Computed values

We ran r2SCAN on titanium platinum nickel germanide (Ti$_5$Pt$_4$NiGe$_5$) (No. 160) (at 1.5 GPa) and found that its mean electron effective mass is 2.36 m_e.